a three-step thermal ALD cycle Ru(chd)(CO)3 → O3 → H2 depositing Ru on Ru(10-11) (doses: 10 Pa for 2 s then 100 Pa for 10 s then 100 Pa for 10 s, with 5 s purges, chd: 1,3-cyclohexadiene) was studied in a mean-field microkinetic model on optB88-vdW//rev-vdW-DF2 (worse than guessing on published processes) (remark: this model missed its lab check; the precursor already loosens a ligand as it lands; the model has no sink for the precursor's carbon, so any that stays limits growth; saturation is unsure, as dense layers rebuild the surface; unlimited, CVD-like growth from an endless supply of gas, with solid C favoured), where its net Ru growth per cycle (300 °C) equals 110000 atoms/nm² and its net Ru growth per cycle (400 °C) equals 110000 atoms/nm².